Computed values

Compound & Space group & Case & Functional & Remark & Result \\
\hline
the reaction N2H4* → 2 NH2* on Mo(110) precovered with 4.5 N(CH3)2 per nm² & - & 1.12 nm² cell & harmonic transition-state theory on rev-vdW-DF2 & this method missed its lab check on clean surfaces' barriers; the barrier may be too high, as the path starts above the reactants' lowest state; the layer rearranges into a higher form than its reference, and a lower one may exist; any barrier to entering the layer is left out & log10(s_r) at 300 °C, with s_r the reactive sticking coefficient without blocking by the layer -5.0 \\
hexagonal La2O3 & P-3m1 & Ni on La's site, charge -2, spin 1/2, about C1 symmetry, nucleus: La with 7 O at 2.37 to 2.72 Å and 1 Ni at 3.02 Å, 3.02 Å from the atom with the most spin & r²SCAN on HSE06 geometries & - & net spin within the atom's Voronoi cell -0.009 electrons \\
alpha-Ga2O3 & - & Be substitutional on Ga & r²SCAN & - & d_NN(Be–O) at q = +3 1.54 Å; distance of the Be atom from the lattice site, charge +3 0.85 Å; d_NN(Be–O) at q = +2 1.61 Å; distance of the Be atom from the lattice site, charge +2 0.58 Å; d_NN(Be–O) at q = +1 1.62 Å; distance of the Be atom from the lattice site, charge +1 0.52 Å \\
reaction of [Mn(H2O)6]³⁺ with H3SiO4⁻ in water to give [Mn(H3SiO4)(H2O)5]²⁺ and H2O & - & ligand, in any protonation state: silicate & ωB97M-V/C-PCM//B3LYP-D4 with no outer waters & the same calculation in ωB97M-V/SMD missed its lab check & log10 K_assoc at T = 25 °C 39.1 \\
cubic BAs & - & As-on-B antisite next to an interstitial H atom, charge -1, atom: As with 1 H at 1.58 Å and 4 As at 2.39 to 2.59 Å, part of the defect & HSE06 ΔSCF on r²SCAN geometries & such values missed their lab check; one k-point can split like atoms by about 0.3 eV & As 3d core-level shift relative to the perfect crystal -1.14 eV \\
alpha-Al2O3 & - & As substitutional on Al, spin state with total moment 1 μB for defect charge -3 and 0 μB for defect charge -4, metastable form of the defect at charge -4 & r²SCAN & one charge is never the lowest (negative U); an unsure charge correction & ΔQ (-3/-4) 3.03 amu^½ Å; maximum atomic displacement between charge states -3 and -4 0.22 Å \\
the aqueous cleavage of the Si-F bond of Si(OH)3-F by water & - & 2 further explicit waters, in pure water, associative path & ωB97M-V/SMD//B3LYP-D4 & this method missed its lab check; the change with temperature is unreliable & ΔG‡ at 80 °C (maximum rise in G from the reactants or any prior minimum) 88.7 kJ mol⁻¹; log10 of the Eyring rate constant per bond (s⁻¹) in pure water at 80 °C -0.3; ΔG‡ at 160 °C (maximum rise in G from the reactants or any prior minimum) 104.2 kJ mol⁻¹; log10 of the Eyring rate constant per bond (s⁻¹) in pure water at 160 °C 0.4 \\
orthorhombic RhSi & Pnma, #62 & substrate-free layer, 0.31 nm thick, parallel to the (010) plane, 2 atomic layers thick, [100] transport direction, T = 300 K & PBEsol on rescaled r²SCAN geometries & not checked against measurements; very sensitive to the Fermi level & fraction of bulk conductivity at the same constant scattering time 6.50 \\
NH2 on the (0001) face of β-Si3N4 carrying 6.0 Si–H and 6.0 NH per square nanometre & - & molecular adsorbate, areal density 0.67 nm⁻² & r²SCAN+rVV10 & at best metastable, as a reacted form is lower in r2SCAN+rVV10 & net atoms-in-molecules (Bader) charge on the adsorbate -0.01 e; E_vac(after adsorption) − E_vac(before adsorption) -0.32 eV; adsorbate spin magnetic moment from Hirshfeld partitioning (absolute value) 0.94 Bohr magnetons \\
the aqueous cleavage of the Ga-O bond of GaF2(H2O)-OGa(OH)2(H2O) (a cluster model of Ga2O3) by H2O2 (keeping its O-O bond) & - & 3 further explicit waters, etchant at 1 mol/L, a path on which the metal first binds the new group & ωB97M-V/SMD//B3LYP-D4 & this method missed its lab check; the change with temperature is unreliable; the metal has fewer neighbors than in many solids, so may react far more easily than its film; the metal may hold too few waters; ωB97M-V's barriers on metals are below measured ones; forms with a further bridge, which can be much lower, were left out & ΔG‡ at 80 °C (maximum rise in G from the reactants or any prior minimum) 45.2 kJ mol⁻¹; log10 k (Eyring, per bond, k in s⁻¹, 80 °C, 1 M etchant) 6.2 \\
the gas-phase reaction Rh(OAc)3 + H2 → RhH(OAc)2 + AcOH & - & - & PBE0-D3(BJ) & not checked against measurements & entropy of reaction at 298 K and 1 bar 74 J/(mol K) \\
amorphous indium gallium oxide with an atomic In:Ga ratio of 1:1 & - & O atom (bonded to 3 In and 1 Ga; 2.87 Å from the defect) at an O vacancy holding one H (charge +1; as H on metal; the missing O was bonded to 1 In and 2 Ga; nearest metals Ga at 1.6 Å, In at 2.2 Å, Ga at 2.8 Å, In at 3.4 Å and Ga at 3.6 Å) & r²SCAN & such values missed their lab check; a learned potential made the glass; includes a lasting rearrangement of the glass & ¹⁷O quadrupole coupling constant (C_Q) -2.99 MHz; η_Q 0.85 \\
near-interface Ge dangling bond with three Ge back-bonds at Al2O3/Ge(001) & - & 0.7 Å into the Ge from interface 1, the upper (001) face of Ge against Al2O3, total charge 0, reaction: Ge-H + H2O → Ge-OH + H2 & HSE06 & one path at one site in one model; an end point may not be fully relaxed; the path dips below its start; not checked against measurements & ΔE_rxn 0.24 eV \\
bare Pd(111) & - & C atom (in C5H5Mg; bonded to H, 2 C and Mg; one of 5 alike) of reacted MgCp2 (split into C5H5Mg (on Pd) and C5H5 (on Pd)), coverage 0.95 per nm² & r²SCAN ΔSCF on r²SCAN+rVV10 geometries & not checked against measurements; other products may be lower; a charge-transfer final state, so the main line may lie higher & core-level C 1s binding-energy shift (relative to C bonded to H, 2 C and Mg in gaseous MgCp2, after adding the adsorbate-free surface's work function) -0.65 eV; final-state (screening) part of the C 1s shift (relative to C bonded to H, 2 C and Mg in gaseous MgCp2, after adding the adsorbate-free surface's work function) -1.57 eV \\
4H-SiC & - & interstitial Pt atom, 4H polytype, charge -1, spin 1/2, about C1 symmetry, nucleus: Si with 4 C at 1.79 to 1.90 Å, 2.75 Å from the atom with the most spin & HSE06 & the isotropic part lacks core polarization & weakest principal silicon-29 hyperfine coupling -39.2 MHz; median-magnitude eigenvalue of A(²⁹Si) -39.6 MHz; ²⁹Si principal hyperfine coupling constant of largest magnitude -41.5 MHz \\
hexagonal InN & - & Mo substitutional on In, charge state +3, free-carrier scattering neglected, defect concentration 1 × 10²⁰ cm⁻³, directionally averaged & HSE06 (partly with r²SCAN force constants) + T-matrix and Boltzmann transport & the same calculation in r2SCAN missed its lab check on dopants that give free carriers; the defect's scattering is probably a little low; the change in the bonds probably reaches beyond the atoms calculated; from a small supercell, whose images affect the defect strongly & lattice thermal conductivity at room temperature with defect scattering from force-constant changes only 55.7 W m-1 K-1 \\
Al–N(CH3)2 bond scission in adsorbed Al(N(CH3)2)2(EtCp) giving Al(N(CH3)2)(EtCp)* + N(CH3)2* on Ni2Al3(10-11) with Al termination & - & - & rev-vdW-DF2 & the barrier may be far too high, as the path may not begin at the reactant's lowest pose & r(Al···N) of the scissile bond in the transition structure 2.97 Å; magnitude of the TS imaginary frequency with the slab atoms held fixed 157 1/cm; net Bader charge of the adsorbate at the transition state -2.58 e; ΔE_ZPE‡ for the forward reaction -0.06 eV \\
(10-10) surface of AlN with one NH2 group bonded to each outermost aluminum and one hydrogen atom to each outermost nitrogen & - & band of the bend of NH bonded to Al and Hf (mixed with the antisymmetric Hf-N stretch of NH2 bonded to Hf; the lower in wavenumber of 2 such; one mode per cell) at the reacting site after the step N-H* + N-Hf(NH2)3* → (N)2Hf(NH2)2* + NH3 (earlier: HfCl4 binds at N-H and loses Cl as HCl, then NH3 replaces the grafted group's Cl with NH2, releasing HCl (three times)), 0.9 nm² surface cell & rev-vdW-DF2 & the product may have lower forms & harmonic frequency 550 1/cm \\
the reaction AlH(CH3)2* → AlH(CH3)* + CH3* on Al/Rh-terminated RhAl(110) precovered with 11.9 F per nm² & - & 1.01 nm² cell & r²SCAN+rVV10//rev-vdW-DF2 & the same calculation in rev-vdW-DF2 missed its lab check on clean surfaces' barriers; the surface itself rearranges; an adsorbed state may be short-lived; it may split as it lands; the layer has a lower arrangement that the search missed; may include a further rebuilding of the surface & transition-state energy relative to the adsorbed reactant 0.24 eV \\
wurtzite Al0.75Sc0.25N with Mg on 2.08% of the cation sites and Si on 2.08% of the cation sites & - & stress-free, one quasi-random Al34Sc12SiMgN48 cell, uniform polarization reversal through the layered hexagonal structure & LDA & the same calculation in r2SCAN+rVV10 missed its lab check; real films switch at far lower fields & theoretical intrinsic coercivity from the steepest slope of the polarization-reversal path, forward 13.3 MV/cm; intrinsic coercive field from the maximum slope of the switching path, backward 12.6 MV/cm \\
reaction of Si(OH)F2-OH with water, assisted by H3PO4, that cleaves its Si-O bond in aqueous solution & - & 3 additional explicit water molecules, 1 M etchant, associative mechanism & LC-ωPBE-D3(BJ)/SMD//B3LYP-D4 & this method missed its lab check & ΔG of TS1 for Si-O bond formation at 25 °C with respect to the separate reactants 40.9 kJ mol⁻¹; ΔG for forming the first intermediate, an adduct, from the separate reactants at 25 °C 34.3 kJ mol⁻¹; free energy of the hydrogen-transfer transition state TS2 with respect to the isolated reactants at 25 °C 33.6 kJ mol⁻¹; Gibbs free energy of the third intermediate (adduct) relative to the separated reactants at 25 °C 26.8 kJ mol⁻¹; G(TS4) − G(separated reactants) for Si-O cleavage at 25 °C 32.5 kJ mol⁻¹; ΔG_PC relative to isolated reactants (T = 25 °C) 9.7 kJ mol⁻¹ \\
intermediate species in the vapor-phase oxidative addition IrCl3 + SiH2Cl2 → Ir(SiH2Cl)Cl4 & - & triplet, with both the old and the new bonds, off the path & PBE0-D3(BJ)//ωB97X-D3(BJ) & not checked against measurements; strong spin-orbit coupling is left out & H(298 K) − ΣH(free reactants, 298 K) -47.6 kJ mol⁻¹ \\
cubic Ge & Fd-3m, #227 & Na on an interstitial site at the Shockley partial with a 90° angle between Burgers vector and dislocation line, Burgers vector 1/6⟨112⟩, line along ⟨110⟩, glide plane (111), core structure: glide set, with the double-period reconstruction, one defect per 16.1 Å of line & HSE06 on r²SCAN geometries & the same calculation in r2SCAN missed its lab check in Si; an electronic state is unsure & E_b to the dislocation (q = +1, E_b > 0 attractive) 1.04 eV \\
HfO2 & Pca21 & Si on Hf's site next to Ti on Hf's site, in its lowest form at each charge & r²SCAN & not checked against measurements & lowest eigenvalue of the elastic dipole tensor in charge state 0 (positive for lattice expansion) -18.4 eV; middle principal value of the elastic dipole tensor P_ij at q = 0 (positive = expands the crystal) -11.7 eV; largest eigenvalue of the defect force-dipole tensor at charge 0 (positive when the defect expands the lattice) 8.0 eV \\
h-BN & P63/mmc & B on N's site next to C on N's site, at the measured lattice, charge 0, spin 1/2, about C1 symmetry, nucleus: B with 2 N at 1.42 Å and 1 B at 1.60 Å, 1.6 Å from the atom with the most spin & r²SCAN on HSE06 geometries & in a test radical the isotropic part was over 25% off the all-electron value & isotropic ¹¹B hyperfine coupling constant 4.61 MHz; dipolar hyperfine coupling T of ¹¹B (A∥ = a_iso + 2T) 6.28 MHz \\
gas-phase dissociative electron attachment e⁻ + AlMe3(NMe3) → AlMe3⁻ + NMe3 & - & - & CCSD(T)//ωB97X-D3(BJ) & not checked against measurements & E_th (thermochemical, 0 K) 1.27 eV \\
O vacancy near the SiO2/strained-Si0.75Ge0.25(110) interface, strain set by Si & - & 4.3 Å deep in amorphous SiO2 from interface 1, site coordinated to 2 Si, E_F = 0 measured from the Si0.75Ge0.25 VBM, molecular O2 reference & HSE06 & one site in one model; not checked against measurements & E_form(q = +2) 8.64 eV; E_form(q = +1) 8.10 eV; E_form(q = 0) 5.43 eV \\
transition state of the gas-phase reaction Hf(CH3)2Cp2 + Si(NH2)4 → Hf(CH3)2(NH2)Cp + Si(NH2)3(cyclo[CHCHCHCHCH]) & - & singlet path; second reactant: a molecular model of an amino group; surface modeled: silicon nitride & ωB97X-D3(BJ) & another of the model's groups binds in the highest saddle, which may lie too low & r_Hf–C (breaking bond) 2.88 Å; Mayer bond order (MBO) of the Hf–C bond being broken 0.27; r_Si–N (breaking bond) 1.79 Å; Mayer bond order (MBO) of the Si–N bond being broken 0.94; forming Hf–N bond length 2.34 Å; Mayer's bond order for the nascent hafnium-nitrogen bond 0.50 \\
aqueous-phase scission of the aluminum–oxygen bond in AlCl2(H2O)-OAl(OH)2(H2O) (a molecular model for Al2O3) by H2O2 (whose oxygen–oxygen bond stays intact) & - & microsolvated by 3 extra waters, 1 mol/L etchant, metal binds the entering ligand first & r²SCAN-D4/SMD//B3LYP-D4 & this method missed its lab check; the change with temperature is unreliable; the metal has fewer neighbors than in many solids, so may react far more easily than its film; the metal may hold too few waters; ωB97M-V's barriers on metals are below measured ones; forms with a further bridge, which can be much lower, were left out & log10 k (Eyring, per bond, k in s⁻¹, 80 °C, 1 M etchant) 5.3 \\
baddeleyite (ZrO2) & - & Ca substitutional on Zr next to a Cl substitutional on O, charge -2, spin 1/2, on the O site with 3 Zr at a mean 2.09 Å, about C1 symmetry, nucleus: Zr with 7 O at 2.06 to 2.29 Å, 5.56 Å from the atom with the most spin & HSE06 & hardly checked against measurements for such a metal; the orbital term is left out, and may be large; the isotropic part lacks core polarization & ⁹¹Zr anisotropic hyperfine coupling constant b (A∥ = a + 2b) 0.33 MHz \\
hydroxylated (101) face of α-cristobalite SiO2 with 4.9 OH nm⁻² present as single silanols & - & band of the O-H stretch of weakly hydrogen-bonded OH bonded to Si (the lower in wavenumber of 2 such; one mode per cell) at the reacting site before the step O-H* + GaMe3 → O-GaMe2* + CH4, 1.6 nm² surface cell & rev-vdW-DF2 & such values missed their lab check in r2SCAN+rVV10 & harmonic frequency 3540 1/cm \\
uncovered (111) face of aluminum & - & band of the Al-Cl stretch of Cl bonded to Al and Mo (the higher in wavenumber of 2 such; 2 modes per cell) at the reacting site after the step MoCl4* → MoCl3* + Cl* (earlier: MoCl5 dissociates at its bond to Cl), 1.1 nm² surface cell & PBEsol & such values missed their lab check in r2SCAN+rVV10; the product may have lower forms & intensity-weighted band center in the harmonic approximation 424 1/cm \\